Calculated properties

At the r²SCAN+rVV10 level, the etch step *PtO + *O → PtO2(g) (the Pt is an adatom, and takes O from the terrace) on Pt(111) with a terrace O density of 0.9 per nm² (1.07 nm² cell) (remark: not checked against measurements; a structure isn't fully relaxed; its electronic state is in doubt) shows an energy change to the adsorbed product in its lowest-energy binding mode found of -0.48 eV and an E_des of the product from its lowest-energy adsorbed state found of 3.48 eV.
At the r2SCAN meta-GGA level, tetragonal ZrO₂:Ce (P42/nmc, Ce at 12.5% of cations) (clamped to the polar phase's (001) plane at 0% biaxial strain, in its own lowest orientation, one quasi-random Zr28Ce4O64 cell) (remark: not checked against measurements) shows a smallest of the three pseudocubic lattice parameters of 5.123 angstrom, an intermediate edge length of the pseudocubic cell of 5.133 angstrom and a max(apc, bpc, cpc) of 5.323 angstrom.
According to rev-vdW-DF2//r²SCAN+rVV10, the reaction Hf(OiPr)4 → C12H27HfO4* + H* (by C-H scission; Hf(OiPr)4 = tetraisopropoxohafnium) on bare TiSi₂(001) in the C54 phase (1.57 nm² cell) (remark: r2SCAN+rVV10 missed its lab check on barriers; the slab has a lower form) has an apparent barrier (transition state vs. separated reactants) of -2.77 eV.
According to transition-state theory on rev-vdW-DF2//r²SCAN+rVV10, tetrakis(tert-butoxo)hafnium adsorbed on a full inhibitor layer of 3-hexyne (bound by hexyne → C6H9* + ½ H2; 3.2 per nm²) on pristine Ru(0001) (1.57 nm² cell, gas at 10 Pa) (remark: not checked against measurements; with estimated vibrations) has a log10 of the fractional coverage of physisorbed or chemisorbed intact molecules in equilibrium with the gas at 250 °C, not counting reactions of -9.7.
According to r²SCAN+rVV10//rev-vdW-DF2, the reaction tmeda* → CH3N(CH3)CH2CHN(CH3)CH3* + H* on Co(0001) (tmeda: tetramethylethylenediamine) (remark: not checked against measurements) has a ΔE_rxn (species adsorbed separately) of -0.28 eV.
At the transition-state theory on RPBE//r²SCAN+rVV10 level, the reaction GeH2(g) + H* → GeH3* (insertion in a surface bond) at a surface Ge atom on H-covered Ge(110) (1.36 nm² cell) (remark: not checked against measurements) shows a log10(k/s⁻¹) from the adsorbed state at 300 °C of 12.1.
At the r²SCAN on HSE06 geometries level, a silicon vacancy (VSi) in 3C-SiC (3C polytype, charge -1, spin 3/2, about Td symmetry) (remark: such values missed their lab check; not corrected for spin contamination; values under 150 MHz may be the supercell's) shows a spin-spin dipolar zero-field splitting parameter D of 0.00 MHz and an absolute value of the rhombic ZFS parameter E (spin-spin part) of 0.00 MHz.
At the harmonic transition-state theory on RPBE//rev-vdW-DF2 level, the reaction of adsorbed Al(CH₃)₃ with adsorbed TiCl₄ to give adsorbed Al(CH₃)₃Cl and adsorbed TiCl₃ on Al-terminated γ-TiAl(110) (remark: may include the slab's own magnetism; only an estimate, as no saddle converged; further bonds break past the saddle) shows a log10 of the backward rate constant in site⁻¹ s⁻¹ at 300 °C and unit coverages of -2.6.
According to rev-vdW-DF2, CH2CCHCCH2 adsorbed on Ni/Si-terminated NiSi(010) (axes b < a < c) has a net adsorbate charge (Bader partitioning of the electron density) of -2.07 e, an adsorbate-induced work function change, one adsorbate per 1.16 nm² of -0.53 eV and a highest unscaled harmonic adsorbate frequency ω_max of 3097 1/cm.
At the BEEF-vdW on rescaled rev-vdW-DF2 geometries level, the Hf_Mo defect 1.1 Å beneath the Si-terminated surface of tetragonal MoSi₂(112) (remark: the same calculation in rev-vdW-DF2 missed its lab check on pure metals) shows a reaction energy ΔE for host + Hf(s) → Hf-substituted host + Mo(s) of 0.50 eV and a segregation energy ΔE_seg referenced to a like site 5.0 Å beneath the surface (negative values favour this site) of -0.71 eV.
At the rev-vdW-DF2 level, PH₂ adsorbed on the Rh (111) facet (remark: this method missed its lab check; some starts fell apart, so it may be short-lived) shows an energy of formation from PH₃(g) and H₂(g) of -2.01 eV.
According to LC-ωPBE, a Si dangling bond (backed by three Si) near the interface of SiO2 on Si0.75Ge0.25(001) strained to Si (0.8 Å into the Si0.75Ge0.25 from interface 2, total charge 0, reaction: Si• + NH3 → Si-NH2 + H) (remark: one path at one site in one model; the bonds that change differ from those named; the released atom ends up bonded, not free; the products have a lower arrangement; not checked against measurements) has an Ea,rev of 0.96 eV and a ΔE_rxn of 0.69 eV.